Within r2SCAN on HSE06 geometries, Al on Zr's site next to interstitial H in HfZrO4 (Pc) (polar orthorhombic phase, Hf and Zr in alternate (001) planes, charge +1, spin 1/2, about C1 symmetry, nucleus: H with 1 O at 0.98 Å and 1 Hf at 2.46 Å, part of the defect, 3.36 Å from the atom with the most spin) (remark: a lower, rearranged state exists) is found to have an isotropic ¹H hyperfine coupling a of -0.04 MHz, an axial ¹H hyperfine coupling b (A∥ = a + 2b) of 1.83 MHz and a net spin on the atom (in its Voronoi cell) of 0.002 electrons. Within RPBE//r2SCAN+rVV10, the reaction Al* + THF(g) → Al(THF)* at the added Al atom (originally bonded to 5 F) on AlF<sub>3</sub>/α-AlF<sub>3</sub>(01-12) with one AlF<sub>3</sub> unit added (1.92 nm² slab cell) (remark: not checked against measurements; a state may be metastable) is found to have a reaction energy of the ligand's uptake of -0.28 eV. An In atom (bonded to 6 O at 2.04 to 2.53 Å) in amorphous indium gallium oxide with an atomic In:Ga ratio of 2:1 (quenched, defect-free, sample ID 6) was studied in HSE06 on r2SCAN geometries (remark: such values missed their lab check, which had only other elements; a learned potential made the glass), where its quadrupole coupling C_Q of ¹¹⁵In equals 453 MHz. Within r2SCAN+rVV10//rev-vdW-DF2, the reaction 2 Cu(s) + H2O2(g) → Cu2O(s) + H2O(g) (remark: not checked against measurements) is found to have an electronic reaction energy of -2.62 eV, a reaction free energy with each gas at 1 bar (200 °C) of -2.61 eV, a reaction free energy with each gas at 1 bar (300 °C) of -2.61 eV and a reaction free energy with each gas at 1 bar (400 °C) of -2.60 eV. The reaction GeCl3* + H* → GeCl2* + HCl(g) (elimination from an adsorbed fragment; the group's Cl leaves with the other site's H) at two bonded surface atoms (Si-GeCl3 and Si-H) on otherwise hydrogen-terminated Si(110) surface (A<sub>cell</sub> = 1.25 nm²) was studied in rev-vdW-DF2//r2SCAN+rVV10 (remark: not checked against measurements), where its reaction energy (to the separated products) equals 2.06 eV, its reaction energy (to the adsorbed products, before desorption) equals 1.91 eV and its desorption energy of the gaseous product equals 0.15 eV. The S-La pair (S<sub>O</sub>–La<sub>Hf</sub>) in baddeleyite-type HfO<sub>2</sub> (charge 0, spin 1/2, on the O site with 3 Hf at a mean 2.08 Å, about C1 symmetry, nucleus: La with 6 O at 2.24 to 2.45 Å and 1 S at 2.94 Å, part of the defect, 2.94 Å from the atom with the most spin) was studied in PBEsol on HSE06 geometries (remark: this charge is never the stable one; the isotropic part lacks core polarization), where its isotropic ¹³⁹La hyperfine coupling a equals 36.8 MHz and its axial ¹³⁹La hyperfine coupling b (A∥ = a + 2b) equals 16.6 MHz. Within r²SCAN, fluorine impurity at the CSL Σ5 (310)[001] symmetric tilt boundary in fcc aluminum (most stable interstitial site, solute coverage of 1 atom per 1.01 nm²) (remark: this method missed its lab check) is found to have a segregation energy from its most stable form, off the lattice sites beside an empty Al site, in bulk Al (negative if bound) of -0.56 eV. monoclinic (P21/c) Hf0.5Zr0.5O2 with La on 6.25% of the cation sites and W on 3.12% of the cation sites (stress-free, one quasi-random Zr15Hf14La2WO64 cell) was studied in HSE06 on r2SCAN+rVV10 geometries (remark: not checked against measurements), where its calculated band gap (counting any defect levels) equals 4.0 eV.